At the DFT-r2SCAN level, Ag₈CuNi (Cmmm) ((001)-plane biaxial strain: -3%) shows an average DOS within approximately ±0.2 eV of the Fermi level of 0.325 states/eV per atom and an average in-plane stress (tensile positive) of -4.388 GPa.